Calculated properties

PET-MAD-S 1.6 (machine-learned potential) predicts that Hg2SSe (P3m1) has a K0 of 50 GPa.
PET-OMat-S (machine-learned potential) predicts that WIrO4 (Cmmm) (remark: doubtful: it relaxed to a cell whose proportions differ from the given one's by over 8%) has a K0 of 244 GPa.
PET-OMat-S (machine-learned potential) gives Ta6NbC7 (Immm) a K0 of 314 GPa.
SevenNet-0 (machine-learned potential) predicts that iron lead sulfide (FePb₃S₄) (#65) has a K0 of 58 GPa.
PET-OMat-S (machine-learned potential) predicts that Ru2NiAg (R-3m) has a K0 of 197 GPa.
DFT-PBE gives cadmium titanium oxide (Cd₂TiO₄) (#55) a K0 of 139 GPa.
DFT-PBE predicts that CaTiO₂Te (#156) has a K0 of 84 GPa.
PET-OMAD-S (machine-learned potential) gives V₂SiGe (#47) a K0 of 170 GPa.